| formula | case | method | remark | IIR per cell (E ⊥ surface) [km/mol] |
|---|---|---|---|---|
| α-cristobalite SiO2(101) with 4.9 NH2 per nm² | band of the Si-N stretch of NH2 bonded to Hf and Si (one mode per cell) at the reacting site after the step N-H* + Hf(NEtMe)4 → N-Hf(NEtMe)3* + HNEtMe, 1.6 nm² cell | r2SCAN+rVV10 | not checked against measurements; one of several forms of this termination; the product may have lower forms; less sure, as it couples to atoms that were held | 75 |
| otherwise H-covered Si(001)-2×1 | band of the antisymmetric Si-C stretch of C bonded to four Si (mixed with the Si-Cl stretch of Cl bonded to Si; the lower in wavenumber of 2 such; one mode per cell) at the reacting site after the step SiH2Cl2(g) → SiH2Cl* + Cl* (at the two atoms of one dimer (bare Si and bare C)), 2.4 nm² cell | rev-vdW-DF2 | not checked against measurements; the product may have lower forms | 29 |